3R-molybdenum(IV) selenide by r2SCAN+rVV10 -> sum of the 0 K compliance matrix elements S11 and S12 4.51 1/TPa, 0 K compliance matrix element S13 -1.46 1/TPa, 0 K compliance matrix element S33 24.7 1/TPa
Cu2In2O5 (space group Pna21) by r2SCAN -> 0 K compliance matrix element S11 5.31 1/TPa, 0 K compliance matrix element S22 6.25 1/TPa, 0 K compliance matrix element S33 5.23 1/TPa, 0 K compliance matrix element S12 -1.34 1/TPa, 0 K compliance matrix element S13 -1.81 1/TPa, 0 K compliance matrix element S23 -1.71 1/TPa
BaGeO3 (space group P212121) by r2SCAN -> 0 K compliance matrix element S11 14.6 1/TPa, 0 K compliance matrix element S22 14.9 1/TPa, 0 K compliance matrix element S33 15.6 1/TPa, 0 K compliance matrix element S12 -6.00 1/TPa, 0 K compliance matrix element S13 -3.31 1/TPa, 0 K compliance matrix element S23 -3.96 1/TPa
NiPdGe (space group #129) by r2SCAN -> sum of the 0 K compliance matrix elements S11 and S12 4.03 1/TPa, 0 K compliance matrix element S13 -1.80 1/TPa, 0 K compliance matrix element S33 4.99 1/TPa